Computed values

G0W0@HSE06 run on InCrO3 [R-3, #148], start: HSE06 finished: HSE06+G0W0 band gap = 3.90 eV, minimum direct quasiparticle gap within a single spin channel (G_0W_0, HSE06 starting point) = 4.31 eV, exchange splitting of the conduction band minimum from G0W0 on top of HSE06 = 0.14 eV, energy separation between spin-up and spin-down valence band maxima from one-shot GW on HSE06 = 1.69 eV